Computed values

Calculations on monoclinic AlCoAg2F7 in #15 with a test of r2SCAN+U's magnetic order (no splitting calculated) (remark: not an altermagnet) yield an average altermagnetic splitting ⟨ΔE⟩ from HSE06 of 0.000 eV. Calculations on α-diiron trioxide in #167 with HSE06 yield an average altermagnetic splitting ⟨ΔE⟩ from HSE06 of 0.089 eV. Calculations on Fe2Se3 in P-3m1 with a test of r2SCAN's magnetic order (no splitting calculated) yield an average altermagnetic splitting ⟨ΔE⟩ from HSE06 of 0.000 eV. With a study of an altermagnet's splitting in HSE06 (with r2SCAN+U's k-mesh correction), we obtain for hexagonal nickelous oxide in #194 (remark: from a coarse k-mesh) an average altermagnetic splitting ⟨ΔE⟩ from HSE06 of 0.100 eV. Calculations on hexagonal Mn2MgSe3 in #193 with HSE06 yield an average altermagnetic splitting ⟨ΔE⟩ from HSE06 of 0.175 eV. With a test of r2SCAN+U+rVV10's magnetic order (no splitting calculated), we obtain for monoclinic CuAgK4SiF12 in #10 (remark: not an altermagnet) an average altermagnetic splitting ⟨ΔE⟩ from HSE06 of 0.000 eV. Calculations on tetragonal manganese(II) molybdate in #109 with a test of r2SCAN+U's magnetic order (no splitting calculated) yield an average altermagnetic splitting ⟨ΔE⟩ from HSE06 of 0.000 eV. With HSE06, we obtain for orthorhombic sodium nickel dioxide in #33 an average altermagnetic splitting ⟨ΔE⟩ from HSE06 of 0.024 eV. Calculations on HoCrO4 in I41/a with a test of r2SCAN+U's magnetic order (no splitting calculated) yield an average altermagnetic splitting ⟨ΔE⟩ from HSE06 of 0.000 eV. With HSE06, we obtain for monoclinic Co2Ba2O5 in #4 an average altermagnetic splitting ⟨ΔE⟩ from HSE06 of 0.020 eV. With a test of r2SCAN+U's magnetic order (no splitting calculated), we obtain for Sn2MoO6 in Cc (remark: not an altermagnet) an average altermagnetic splitting ⟨ΔE⟩ from HSE06 of 0.000 eV. With a test of r2SCAN+U's magnetic order (no splitting calculated), we obtain for Li2CoO3 in Fddd (remark: not an altermagnet) an average altermagnetic splitting ⟨ΔE⟩ from HSE06 of 0.000 eV. Calculations on tetragonal TcSnO4 in #109 with HSE06 yield an average altermagnetic splitting ⟨ΔE⟩ from HSE06 of 0.146 eV. With a test of r2SCAN+U's magnetic order (no splitting calculated), we obtain for monoclinic Fe2O5As in #13 an average altermagnetic splitting ⟨ΔE⟩ from HSE06 of 0.000 eV. Calculations on MoBr3 in R-3c with HSE06 yield an average altermagnetic splitting ⟨ΔE⟩ from HSE06 of 0.052 eV. With HSE06, we obtain for monoclinic MoNiCuO5 in #15 an average altermagnetic splitting ⟨ΔE⟩ from HSE06 of 0.070 eV. With a test of r2SCAN's magnetic order (no splitting calculated), we obtain for orthorhombic dicobalt silicate in #70 (remark: not an altermagnet) an average altermagnetic splitting ⟨ΔE⟩ from HSE06 of 0.000 eV. With HSE06, we obtain for monoclinic IrTi2O6 in #14 an average altermagnetic splitting ⟨ΔE⟩ from HSE06 of 0.141 eV. With HSE06, we obtain for K3TiMn2P3S in Cm an average altermagnetic splitting ⟨ΔE⟩ from HSE06 of 0.340 eV. Calculations on orthorhombic ZrGd2O5 in #63 with a test of r2SCAN's magnetic order (no splitting calculated) (remark: not an altermagnet) yield an average altermagnetic splitting ⟨ΔE⟩ from HSE06 of 0.000 eV. Calculations on monoclinic VFe3S4 in #9 with HSE06 yield an average altermagnetic splitting ⟨ΔE⟩ from HSE06 of 0.046 eV. Calculations on tetragonal cupric chromite in #141 with a test of r2SCAN+U's magnetic order (no splitting calculated) yield an average altermagnetic splitting ⟨ΔE⟩ from HSE06 of 0.000 eV. Calculations on monoclinic MoCu2O5 in #12 with a test of r2SCAN+U's magnetic order (no splitting calculated) (remark: not an altermagnet) yield an average altermagnetic splitting ⟨ΔE⟩ from HSE06 of 0.000 eV. Calculations on hexagonal CrLiS2 in #186 with a test of r2SCAN's magnetic order (no splitting calculated) yield an average altermagnetic splitting ⟨ΔE⟩ from HSE06 of 0.000 eV.